First-principles data

L12 AlPt₃ by MACE-MPA-0 (machine-learned potential) → volume 15 Å³ per atom